First-principles data

hydroxylated α-cristobalite SiO2(101) (single silanols, 4.9 OH/nm²), reacted SiH2 (turned into H3OSi (with OH from the slab, on Si)), at a coverage of 0.61/nm² | r²SCAN on r²SCAN+rVV10 geometries (remark: other products may be lower) | shift of the vacuum level by the adsorbate (relative to the adsorbate-free surface): -0.03 eV